RPBE run on Tb4Bi3Te in I4/mmm finished: RPBE Ead(OH) = -1.07 eV
RPBE run on LaMg6Zn4 in P-6m2, (11-20) surface finished: RPBE Ead(OH) = -1.78 eV, DFT-RPBE adsorption energy E_ads of Cl = -2.31 eV, E_ads(Cl) − E_ads(OH) (RPBE) = -0.529 eV